Simulation summary

α-cristobalite SiO2(101) with 4.9 single silanols per nm², band of the bend of CH bonded to two C and Hf (mixed with the C-C stretch of CH bonded to two C and Hf; the 3rd highest in wavenumber of 5 such; 2 modes per cell) at the reacting site before the step O-Hf(C5H5)(NMe2)2* → O-HfH(C5H5)(NMe2)* + MeN=CH2 (earlier: HfCp(NMe2)3 binds at O-H and loses NMe2 as HNMe2), 1.6 nm² cell | GGA-PBEsol (remark: such values missed their lab check in r2SCAN+rVV10) | harmonic wavenumber (intensity-weighted mean) 1005 cm-1
otherwise hydrogen-terminated Si(110) surface, loss peak (mostly the Si-H stretch of SiH bonded to three Si) in the infrared difference spectrum (after less before, reacting groups only, field normal to the surface, 20 cm-1 line width) of the step SiH2Cl2(g) → SiHCl2* + H* (at two bonded surface atoms (bare Ge and bare Ge)), 1.3 nm² surface cell | r²SCAN+rVV10 (remark: the product may have lower forms) | harmonic wavenumber 2140 cm-1
β-N4Si3, boron-phosphorus pair (B(Si)–P(Si)), charge 0, C1 symmetry, local vibrational mode: the 4th highest of 6, mostly of atoms other than the defect's P and B, in a phonon gap | r²SCAN (remark: its lab check passed, but had no case like this) | harmonic wavenumber 786 cm-1 | harmonic wavenumber (¹⁰B in place of ¹¹B at the defect's B) 788 cm-1 | harmonic wavenumber (¹⁵N in place of ¹⁴N at an N 1.61 Å from the defect's B) 773 cm-1